Benchmark for Rb2FeF4 (I4/mmm)

### Néel temperature
| source | value | notes |
|---|---|---|
| r²SCAN+U | 39 K | calculated |
| measured | 56.3 K | K2NiF4 type |
| measured | 56.8 K | - |
| measured | 56 K | - |